Calculated properties

At the r2SCAN+U level, triclinic FeVO4 in P-1 shows an electron mass 16° off the [1−10] direction of 15 m0 and an electron mass 6° off the [110] direction of 23 m0.